Computed values

r2SCAN ΔSCF on r2SCAN+rVV10 geometries run on clean Ir(111) surface, Ga atom (bonded to 3 C) of intact adsorbed GaMe3, surface coverage 0.98 nm⁻² (remark: not checked against measurements; at best metastable, as a reacted form is lower; a charge-transfer final state, so the main line may lie higher) finished: core-level Ga 2p3/2 binding-energy shift (relative to Ga bonded to 3 C in gaseous GaMe3, after adding the adsorbate-free surface's work function) = -0.47 eV, final-state (screening) part of the Ga 2p3/2 shift (relative to Ga bonded to 3 C in gaseous GaMe3, after adding the adsorbate-free surface's work function) = -2.02 eV
r2SCAN ΔSCF on r2SCAN+rVV10 geometries run on bare (10-10) face of GaN, surface Ga atom (bonded to 3 N, and to N of the adsorbate; level with the adsorbate-free surface's top heavy atom; Ga-N 1.92 to 1.95 Å, Ga-adsorbate N 2.02 Å; one of 2 alike) beside the adsorbed product of the step Hf(NMe2)4 → Hf(NMe2)3* + NMe2*, surface coverage 1.01 nm⁻² (remark: its lab check passed, but had no case like this; the product may have lower forms) finished: core-level Ga 2p3/2 binding-energy shift (relative to the substrate's own line) = 0.52 eV, initial-state part of the Ga 2p3/2 shift (relative to the substrate's own line) = 0.50 eV, final-state (screening) part of the Ga 2p3/2 shift (relative to the substrate's own line) = 0.02 eV
r2SCAN ΔSCF on r2SCAN+rVV10 geometries run on a-InGaZnO4 with OH coverage of 6.9 nm⁻², surface Ga atom (bonded to 4 O, and to N of the adsorbate; 1.0 Å below the adsorbate-free surface's top heavy atom) beside the adsorbed product of the step O-H* + Hf(NMe2)4 → O-Hf(NMe2)3* + HNMe2, surface coverage 0.86 nm⁻² (remark: its lab check passed, but had no case like this; one small patch, and a learned potential made the glass; the surface is metastable, as it has a lower form; the product may have lower forms) finished: core-level Ga 2p3/2 binding-energy shift (relative to the substrate's own line) = 0.14 eV, initial-state part of the Ga 2p3/2 shift (relative to the substrate's own line) = -0.04 eV, final-state (screening) part of the Ga 2p3/2 shift (relative to the substrate's own line) = 0.18 eV
r2SCAN ΔSCF on r2SCAN+rVV10 geometries run on bare GaAs(110), surface Ga atom (bonded to 3 As, and to O of the adsorbate; 0.5 Å below the adsorbate-free surface's top heavy atom) beside intact adsorbed EtOH, coverage 0.74 per nm² (remark: its lab check passed, but had no case like this) finished: core-level Ga 2p3/2 binding-energy shift (relative to the substrate's own line) = 0.18 eV, initial-state part of the Ga 2p3/2 shift (relative to the substrate's own line) = -0.19 eV, final-state (screening) part of the Ga 2p3/2 shift (relative to the substrate's own line) = 0.37 eV
PBEsol ΔSCF on r2SCAN+rVV10 geometries run on OH-covered β-Ga2O3(010) (terminal hydroxyl density 5.8 nm⁻², bridging hydroxyl density 5.8 nm⁻²), surface Ga atom (bonded to 4 O, and to N of the adsorbate; 1.8 Å below the adsorbate-free surface's top heavy atom) beside the adsorbed product of the step OH* + aniline → NHPh* + H2O, surface coverage 0.73 nm⁻² (remark: its lab check passed, but had no case like this; the product may have lower forms) finished: core-level Ga 2p3/2 binding-energy shift (relative to the substrate's own line) = -0.24 eV